Calculated properties

| Crystal | Symmetry | Case | Functional | Mean lattice thermal conductivity at 300 K by the Boltzmann equation in PBEsol [W/(m K)] | measured |
|---|---|---|---|---|---|
| PbV2O6 (lead metavanadate) | P-3 | temperature: 300 | Boltzmann equation in PBEsol | 2.97 | - |
| strontium tantalum sulfide SrTa2S4 | Pmm2 | temperature: 300 | Boltzmann equation in PBEsol | 12.73 | - |
| HfO2 (hafnium oxide) | P4_2/nmc | - | Boltzmann equation in PBEsol | 4.14 | HfO2 (monoclinic, P21/c): thermal conductivity = 1.14 W/(m K) |
| anatase-type zirconia | - | temperature: 300 | Boltzmann equation in PBEsol | 10.46 | ZrO2 (phase not stated): thermal conductivity = 2 W/(m K) (ceramic, stabilised) |